{"compound": "bulk crystalline TiO₂", "space_group": "P42/mnm", "system": "etch reaction TiO2(s) + 4 CH3COOH(g) → Ti(CH3COO)4(g) + 2 H2O(g)", "method": "ωB97M-V//r²SCAN+rVV10", "remark": "only r2SCAN+rVV10 has a lab check's verdict", "overall reaction energy per atom removed [eV]": 0.58}
{"compound": "hcp elemental ruthenium", "system": "diffusion of the Zn_{Ru}-V_{Ru} complex, path: the lowest for long-range travel", "method": "r2SCAN", "barrier height for migration [eV]": 2.14}